Compound	Space group	Case	Theory	Result
BiBa4S2 (011) surface	Cmcm	-	DFT (LDA)	electron work function 2.16 eV
Rh3Er2Ge	R-3m	-	DFT (r2SCAN)	enthalpy of formation -0.98 eV per atom
CdMg2Se3	Cc	Cr-on-Cd substitution	the study of a defect in HSE06 (with r²SCAN+rVV10's lattice and size correction)	donor level below the CBM (HSE06) 2.17 eV; defect acceptor charge transition level (CTL) relative to EV from the HSE06 hybrid functional 2.64 eV; HSE06 energy separation between the deepest defect level and the nearest band edge 0.72 eV
ZrSn2O6	P-31m	-	DFT (r2SCAN)	enthalpy of formation -2.40 eV per atom
Al3CuMn2 (100) surface	Cmmm	-	DFT (r2SCAN)	electron work function 4.60 eV
Al3Fe7	C2/m	-	DFT (r2SCAN)	enthalpy of formation -0.17 eV per atom
AgAsS2	R-3	-	HSE06 with spin-orbit coupling where it matters, averaged at 300 K, over all directions	average hole effective mass (HSE06) 1.93 mₑ
Zn8Pd3La3	Immm	-	DFT-PBEsol	bulk modulus 86 GPa